Simulation summary

Formula & Symmetry & System & Method & Remark & Result \\
\hline
Cu3PTe4 & I-42m & (211) surface & r2SCAN+rVV10 & - & surface energy σ 0.49 J/m2 \\
Zr2Sc2GeSi2Se & Cmcm & - & r2SCAN meta-GGA & - & enthalpy of formation -1.16 eV/atom \\
(10-10) NiCo3 surface & P6_3/mmc & - & r2SCAN meta-GGA & - & surface energy σ 2.44 J/m2 \\
(010) Be2HgTe3 surface & Pmn2_1 & - & r2SCAN+rVV10 & - & surface energy σ 0.29 J/m2 \\
grossite (calcium dialuminate) & - & (100) facet & r2SCAN meta-GGA & - & ionisation energy 7.29 eV \\
AlCo6Ti & Fm-3m & - & r2SCAN meta-GGA & - & modulus of rigidity 45 GPa; Young's modulus E 125 GPa \\
(100) In2TlF7 surface & Cmmm & - & r2SCAN+rVV10 & - & surface energy σ 0.51 J/m2 \\
(110) MoK2Te2 surface & Cmce & - & r2SCAN meta-GGA & perhaps lowered by a distortion & surface energy σ 0.20 J/m2 \\
LiCdSiO3(OH) & P21 & (001) surface & r2SCAN+D4 & - & surface energy σ 0.48 J/m2 \\
Ba21OSe6S8F12 & Cm & - & r2SCAN meta-GGA & - & net spin moment 0.00 μ_B/atom \\
NiCo3As4Te4 & R3 & - & r2SCAN meta-GGA & - & enthalpy of formation -0.19 eV/atom \\
(102) Cu3AsTe4 surface & I-42m & - & RPBE & on (102), next to Cu and Te, at a higher saddle than the lowest, with the bond at 1.70 Å & transition-state energy E_TS for dissociative adsorption of O2 with the RPBE functional 0.80 eV \\